Calculated properties

Formula  Symmetry  Case  experiment  Theory  Theoretical band gap [eV]
F1 I1 O1 Pb2  Cmme  -  -  hybrid DFT (HSE06)  3.15
Ag2 Ca1 S1 Si1 Te3  Cm  -  -  DFT (PBEsol)  1.09
Al1 Cu1 Hf1  P4/nmm  cell parameters taken from HfCuSn  -  optPBE-vdW  0.00
Cu1 Na4 O2 Rb1 Se1  P4/mmm  -  -  r2SCAN+D3(BJ)  1.84
C2 Ta2 Ti1  Immm  -  -  r2SCAN+D3(BJ)  0.00
Al1 In2 N4 Sc1  R3m  -  -  DFT (r2SCAN)  2.05
BeZnGe2Sb3P  P1  -  -  HISS  0.90
Fe3Ge  Pm-3n  -  -  hybrid DFT (HSE06)  0.00
wurtzite aluminum phosphide  -  +1% isotropic strain within the (0001) plane  unstrained AlP (phase not stated): band gap = 2.45 eV (approximate)  hybrid DFT (HSE06)  2.68
Ti4Ru3Cu  Pmmm  -  -  WC  0.00
K1 Na1 Sn1 Sr1  F-43m  cell parameters taken from KNaCaSn  -  MS2  1.11
alpha-cristobalite silica  P41212  -  SiO2 (phase not stated): band gap = 9.0 eV (indirect)  hybrid DFT (HSE06)  7.51